We ran r2SCAN meta-GGA on the (001) face of BaMgSi in Pnma (Ba termination above Si, from the bulk band edges) (remark: The ionisation energy lies outside the usual range, so it may be wrong) and found that its VBM depth below vacuum is 1.27 eV.

We ran r2SCAN meta-GGA on the (101) face of Ba$_{2}$CaO$_{2}$F$_{2}$ in I4/mmm (F termination above Ba, from the bulk band edges) and found that its VBM depth below vacuum is 3.49 eV.

We ran HSE06 hybrid DFT on the (001) surface of Sr2NiUO6 in P21/c (ending in 2 O over NiU, from the bulk band edges) and found that its VBM depth below vacuum is 4.99 eV.

We ran r2SCAN meta-GGA on the (110) face of wurtz-stannite Cu$_{2}$MgSiS$_{4}$ (MgS termination above CuS, from the bulk band edges) and found that its VBM depth below vacuum is 5.04 eV.